formula; space group; case; method; remark; result
V3Ni2; I4/mmm; +2% uniaxial strain along [001]; DFT-HSE06; -; volume 12 Å^3/atom
Cu₄Ti₃Si₂; P-62m; -; MACE-MPA-0 (machine-learned potential); -; formation energy from the elements -0.4 eV/atom
CoMnSe₂; P-4m2; -; SCAN+rVV10; doubtful; formation energy from the elements -0.3 eV/atom
ZrVI6; P-31m; at 2 GPa; PBEsol+DMFT; not the ground state; "largest persistent d-electron local moment in the paramagnet 2.975 μB; max. instantaneous d moment 3.129 μB"
Nb3Co2In3; P-62m; -; DFT-r2SCAN; -; lowest optical-branch frequency at the BZ center (negative for an imaginary mode) 93.58 cm-1
Ba₃Se; R-3m; -; vdW-DF3-opt2; -; DOS within ~0.4 eV of EF 1.314 states/eV per atom
LuYBa₂O₅; P1; -; DFT-PBEsol; -; formation energy from the elements -3.2 eV/atom
TiN; P6₃/mmc; wurtzite starting geometry; HSEsol; doubtful: it includes the strain energy of another functional's geometry; ΔE relative to the B1 phase 157.7 meV/atom
GaCuSeTe; Cc; -; DFT-PBEsol; doubtful: the gap is so narrow that the bands may be inverted; hole effective mass (harmonic mean over directions) 0.089 m_0
CrRbS₂; R3m; (10-10) plane strained biaxially by +1%; PBEsol0; -; lowest optical-branch frequency at the BZ center (negative for an imaginary mode) 84.28 cm-1
CaTi2Ir2; I4/mmm; -; DFT-HSE06; without LO-TO splitting; ω_max(Γ) 306 cm-1
CdMg₃Te₂S₂; Cmm2; -; PET-MAD-S 1.6 (machine-learned potential); -; "Voigt–Reuss–Hill shear modulus 16.03 GPa; isotropic Young's modulus in the Voigt–Reuss–Hill (VRH) scheme 43.07 GPa; maximum phonon frequency at Γ (simulation cell) 310.5 cm-1; energy relative to the composition-weighted average of Mg₃CdTe₄ and Mg₃CdS₄ in their P-43m forms 47.07 meV/atom; ν (Hill average) 0.343; polycrystalline longitudinal sound velocity 4.258 km/s"
Mo₃Ge₂Sn; P3m1; -; PBEsol+DMFT; -; computed band gap Eg 0.0 eV
Ag₃Fr₂I₂Br₃; C2/m; -; GAM; doubtful: it includes the strain energy of another functional's geometry; formation energy from the elements -0.9 eV/atom
Ti3SnO8; P-43m; on the lattice of Zr3SnO8; LDA (VWN); -; computed minimum vertical band gap 1.864 eV
ZrAg5; Cmmm; -; DFT-r2SCAN; -; "volumetric mass density 9.586 g/cm³; average nearest-neighbour interatomic distance 2.882 Å; a-axis length 4.344 Å; unit-cell parameter b 12.33 Å; c-axis lattice parameter 4.078 Å; ⟨d⟩ from the Ag site to its 12 NNs 2.953 Å"
ScCa₂O₃Cl; P4/nmm; -; M06; -; computed minimum vertical band gap 6.292 eV
Co₂LaSiGe; I4mm; -; DFT-r2SCAN; -; formation energy from the elements -0.6 eV/atom
Hg₄CdSTe₄; Imm2; -; PBEsol+D3(BJ); -; lowest optical-branch frequency at the BZ center (negative for an imaginary mode) 17.80 cm-1
Al₂In₂N₃As; C2; -; AM05; doubtful: the gap is so narrow that the bands may be crossed or inverted; computed band gap Eg 0.1 eV
Ti2ZnGe; I4/mmm; -; WC+SOC; -; computed band gap Eg 0.0 eV
Bi₄Au₃CuAg₄; I-42m; -; DFT-r2SCAN; -; DOS within ~0.4 eV of EF 0.312 states/eV per atom
Sn₂MgS₂Se; Immm; -; SevenNet-l3i5 (machine-learned potential); without LO-TO splitting; ω_max(Γ) 197 cm-1
ZnAg₂SiS₂TeSe; P1; -; mBJ; -; hole effective mass (harmonic mean over directions) 1.058 m_0
InTiSc₂O; P4/mmm; -; DFT-HSE06; -; "DOS within ~0.2 eV of EF 0.466 states/eV per atom; spin polarisation in the vicinity of the Fermi level -6.61 %; Voigt–Reuss–Hill shear modulus 62.38 GPa; isotropic Young's modulus in the Voigt–Reuss–Hill (VRH) scheme 156.3 GPa; C11 186.1 GPa; C12 37.14 GPa"
K₂S₂O₅; P2₁/m; (001) plane strained biaxially by -2.25%; SOGGA; -; "elastic strain energy 3.350 meV/atom; average in-plane stress (tensile positive) -1.181 GPa"
WCd₂MgN₄; I-42m; -; HSE06+BSE; -; 589 nm refractive index with excitonic contributions included 2.684
SnMgPb₂S₄; P2/m; constrained to the Pb₂MgSnSe₄ lattice; DFT-PBEsol; -; lowest optical-branch frequency at the BZ center (negative for an imaginary mode) -65.67 cm-1
GaIn₄P₃Sb₂; Imm2; -; evGW@r²SCAN; -; computed minimum vertical band gap 0.600 eV
Li₃PSe₄; P-43m; -; DFT-HSE06; -; computed band gap Eg 3.2 eV
ZrRh2Cu; P4/mmm; -; DFT-r2SCAN; -; volume 15 Å^3/atom
NaCsSe; P4/nmm; -; DFT-PBEsol; -; formation energy from the elements -1.1 eV/atom